Calculated properties

crystal & symmetry & theory & remark & magnetic moment per atom [μB per atom] \\
\hline
NaZr2S4 & R-3m & DFT-PBEsol & - & 0.0 \\
Cr$_{7}$Se$_{9}$Cl$_{3}$ & Cm & DFT-r2SCAN & - & 1.1 \\
GdB$_{2}$C$_{2}$ & P4/mbm & DFT-PBE & - & 0.0 \\
Tm3Pt4Al4 & Immm & DFT-PBE & 4f moments left out & 0.0 \\